When Hf₃Si₂ (P4/mbm) is calculated with DFT-r2SCAN, the clean-limit coherence length (r2SCAN) is 1186 nm, the r2SCAN London penetration depth λL in the clean limit is 66 nm, the λep⟨(ħω)²⟩ with the r²SCAN functional is 227 meV² and the logarithmic average phonon frequency ω_log in r2SCAN is 17.7 meV.
When SnP (I4mm) is calculated with DFT-r2SCAN, the clean-limit coherence length (r2SCAN) is 8683 nm, the r2SCAN London penetration depth λL in the clean limit is 31 nm, the λep⟨(ħω)²⟩ with the r²SCAN functional is 189 meV² and the logarithmic average phonon frequency ω_log in r2SCAN is 18.0 meV.
When PbPd₂La₂ (P4/mbm) is calculated with DFT-r2SCAN, the clean-limit coherence length (r2SCAN) is 1367 nm, the r2SCAN London penetration depth λL in the clean limit is 67 nm, the λep⟨(ħω)²⟩ with the r²SCAN functional is 39 meV², the logarithmic average phonon frequency ω_log in r2SCAN is 8.1 meV and the depairing critical current density in the clean limit is 2 MA/cm².